DFT results

Q: What does r²SCAN give for Heusler Fe2CrGa [Fm-3m, No. 225]?
A: The ħω_p (intraband, unscreened) is 3.37 eV, the lowest bulk plasmon energy is 16.40 eV, the solar absorptivity of the opaque material is 41 %, the T_lum (film thickness 10 nm) is 19 % and the mean imaginary part of the interband dielectric function from 800 to 2500 nm is 42.